Calculated properties

Task: estimate the r2SCAN+rVV10 result for La8SnSb3Te4 (space group R-3m, rhombohedral).
Answer: Re εr at 633 nm wavelength 8.4 and ε″(633 nm) 6.3

Task: estimate the DFT (r2SCAN) result for BaPdPtGa3 (space group Cmcm, orthorhombic).
Answer: Re εr at 633 nm wavelength 1.5 and ε″(633 nm) 18

Task: estimate the DFT (r2SCAN) result for Rh2Ir (space group P-3m1, trigonal).
Answer: Re εr at 633 nm wavelength -34 and ε″(633 nm) 37

Task: estimate the DFT (r2SCAN) result for Ag5Zn4Ga2 (space group C2/m, monoclinic).
Answer: Re εr at 633 nm wavelength -24 and ε″(633 nm) 20

Q: What does DFT (r2SCAN) give for Ba2PtAg3Sn4 (space group P-4m2, tetragonal)?
A: The Re εr at 633 nm wavelength is -6.1 and the ε″(633 nm) is 11.

Task: estimate the DFT (r2SCAN) result for Mg3In2Sn (space group Cmmm, orthorhombic).
Answer: Re εr at 633 nm wavelength -15 and ε″(633 nm) 14

Q: What does DFT (r2SCAN) give for YMoC2 (space group Pnma, orthorhombic)?
A: The Re εr at 633 nm wavelength is 3.6 and the ε″(633 nm) is 19.

Task: estimate the DFT (r2SCAN) result for Sc2InS (space group R3m, rhombohedral).
Answer: Re εr at 633 nm wavelength 0.26 and ε″(633 nm) 19

Q: What does DFT (r2SCAN) give for LaAgSi (space group P6_3mc, hexagonal)?
A: The Re εr at 633 nm wavelength is 0.15 and the ε″(633 nm) is 15.

Task: estimate the DFT (r2SCAN) result for VNiIr6 (space group Fmmm, orthorhombic).
Answer: Re εr at 633 nm wavelength -22 and ε″(633 nm) 47

Q: What does DFT (r2SCAN) give for BaZn2Ga (space group R-3m, rhombohedral)?
A: The Re εr at 633 nm wavelength is -3.2 and the ε″(633 nm) is 13.

Task: estimate the DFT (r2SCAN) result for ordered ScGa1.5Al0.5 (space group P6_3/mmc, hexagonal).
Answer: Re εr at 633 nm wavelength 5.1 and ε″(633 nm) 28

Q: What does DFT (r2SCAN) give for V6MoAl (space group Pm-3, cubic)?
A: The Re εr at 633 nm wavelength is -10 and the ε″(633 nm) is 28.

Task: estimate the DFT (r2SCAN) result for YCuZn6 (space group R-3m, rhombohedral).
Answer: Re εr at 633 nm wavelength -7.6 and ε″(633 nm) 12

Q: What does DFT (r2SCAN) give for La3Cu2In9 (space group Immm, orthorhombic)?
A: The Re εr at 633 nm wavelength is -3.4 and the ε″(633 nm) is 23.

Q: What does DFT (r2SCAN) give for Sr2Ag3In4Ge (space group P-4m2)?
A: The Re εr at 633 nm wavelength is -9.7 and the ε″(633 nm) is 14.

Q: What does DFT (r2SCAN) give for HfPd2Ga2 (space group Pmmn, orthorhombic)?
A: The Re εr at 633 nm wavelength is 0.14 and the ε″(633 nm) is 18.

Task: estimate the DFT (r2SCAN) result for VFe4Pt (space group F-43m, cubic).
Answer: Re εr at 633 nm wavelength -0.82 and ε″(633 nm) 24

Task: estimate the DFT (r2SCAN) result for Y3Pd2Sn3 (space group P-62m, hexagonal).
Answer: Re εr at 633 nm wavelength -3.3 and ε″(633 nm) 16

Q: What does DFT (r2SCAN) give for CaNi4Cu (space group F-43m)?
A: The Re εr at 633 nm wavelength is -5.7 and the ε″(633 nm) is 21.

Task: estimate the DFT (r2SCAN) result for CaLa2Cu9 (space group R-3m).
Answer: Re εr at 633 nm wavelength -12 and ε″(633 nm) 16

Task: estimate the DFT (r2SCAN) result for La2RuPt3Al4 (space group P-4m2, tetragonal).
Answer: Re εr at 633 nm wavelength -3.8 and ε″(633 nm) 18

Q: What does DFT (r2SCAN) give for Cu3In (space group Pmmn)?
A: The Re εr at 633 nm wavelength is -12 and the ε″(633 nm) is 3.4.

Task: estimate the DFT (r2SCAN) result for ZnAuO2 (space group R-3m, rhombohedral).
Answer: Re εr at 633 nm wavelength -2.2 and ε″(633 nm) 1.7